[r²SCAN+SOC] Al12W (Im-3, no. 204), Ir incorporated on the W sublattice (Ir_W), sublattice concentration 1/4 (remark: doubtful): ΔE_sub = -1.9 eV
[r²SCAN+SOC] PdCuLaSb2 (Cmme, no. 67), Bi incorporated on the Sb sublattice (Bi_Sb) (4-fold site), sublattice concentration 1/12 (remark: doubtful: it includes the strain energy of another functional's geometry): ΔE_sub = 0.5 eV
[WC] Al2MoNb3C2 (P3m1, no. 156), vanadium incorporated on the Nb sublattice (site 1 of 3), sublattice concentration 1/12 (remark: doubtful: it includes the strain energy of another functional's geometry): ΔE_sub = 0.2 eV
[r²SCAN+D3(BJ)-ATM] strontium zinc oxide (P3121, no. 152), F incorporated on the O sublattice (F_O), sublattice concentration 1/18: ΔE_sub = 0.5 eV